According to HSE06 hybrid DFT, a (100) slab of Hf2Si (~10 Å thick) (remark: doubtful: this k-mesh is coarse for a metal) has an E_vac − E_F of 2.9 eV.
According to HSE06 hybrid DFT, the (100) surface of YPtZnAl2 (I4mm) (10.2 Å film) has an E_vac − E_F of 4.2 eV.
At the DFT-LDA level, a sheet of Pt2Se3Te (Pm) (3 layers) (remark: doubtful) shows an E_vac − E_F of 4.6 eV.
At the rev-vdW-DF2 level, a sheet of TaMoSe4 (Cm) (2 layers) (remark: doubtful) shows an E_vac − E_F of 5.3 eV.
At the HISS level, a (110) film of Mn2As (about 8 Å thick, with Cu for the outermost Mn) (remark: doubtful) shows an E_vac − E_F of 4.7 eV.
At the WC level, a (001)-oriented surface of AuHf4S8 (F-43m, #216) (thickness t = 15.6 Å) shows an E_vac − E_F of 4.7 eV.
At the DFT (PBEsol) level, the (010) surface of Ti2AgAl3 (Cmmm) (18.6 Å film) shows an E_vac − E_F of 4.2 eV.
At the HSE06 hybrid DFT level, a (001)-oriented surface of Pt2Th (I4/mmm, #139) (thickness t = 14.3 Å) (remark: doubtful) shows an E_vac − E_F of 3.7 eV.
At the HSE06 hybrid DFT level, a (101) film of FeAu4 (about 8 Å thick ({551} on the underlying cubic axes), with Ag for the outermost Au) shows an E_vac − E_F of 4.5 eV.
At the HSE06 hybrid DFT level, the (101) surface of HfZr2Ga2 (P4/mbm) (11.5 Å film) shows an E_vac − E_F of 3.7 eV.
At the DFT (PBEsol) level, the (110) surface of LiScAuAl (F-43m) (9.0 Å film) shows an E_vac − E_F of 3.2 eV.
According to HSE06 hybrid DFT, a (110)-oriented surface of Bi4Y5S (I4/m, #87) (thickness t = 13.6 Å) has an E_vac − E_F of 3.7 eV.